Crystal	System	Theory	Remark	ΔE_ads relative to the clean surface (positive = weaker adsorption) [eV]
Rh(cyclo[CCH2CH2CHCHCH2CH2CH]) on Rh(211) with an O areal density of 15.0 nm⁻²	cell cross-section 1.07 nm^2	r²SCAN+rVV10//rev-vdW-DF2	the same calculation in rev-vdW-DF2 missed its lab check on clean surfaces; the surface itself rearranges; the search may have missed a lower arrangement of the layer; the clean surface was searched harder than the layer; the slab's lower magnetic state isn't used	1.62
Ir(CH2CHCH2)3 on the (111) surface of iridium precovered with 5.0 CH3C species per nm²	cell cross-section 1.61 nm^2	r²SCAN+rVV10//rev-vdW-DF2	the same calculation in rev-vdW-DF2 missed its lab check on clean surfaces; it binds differently on the clean surface	0.72
N2H4 on the (321) surface of molybdenum precovered with 1.2 C6H6 species per nm²	cell cross-section 1.67 nm^2	optB88-vdW//rev-vdW-DF2	the same calculation in rev-vdW-DF2 missed its lab check on clean surfaces; the clean surface's cell may differ in width	0.11
RuCl4 on B/Ru(0001) at an B precoverage of 23.6 atoms/nm²	cell cross-section 1.02 nm^2	r²SCAN+rVV10//rev-vdW-DF2	the same calculation in rev-vdW-DF2 missed its lab check on clean surfaces; the surface itself rearranges; a bond is so stretched that an adsorbate may be little more than its pieces; an adsorbed state may be short-lived; it may split as it lands; the layer has a lower arrangement that the search missed; the search may have missed a lower arrangement of the layer; may be bound too weakly, as this method favours another spin	1.97
SiH3CH3 adsorbed on the Co/Si-terminated (100) surface of CoSi precovered with 1.3 iPr-amd per nm²	1.56 nm² cell, iPr-amd: N,N'-diisopropylacetamidinate	optB88-vdW//rev-vdW-DF2	the same calculation in rev-vdW-DF2 missed its lab check on clean surfaces; it may split as it lands; the clean surface's cell may differ in width	0.04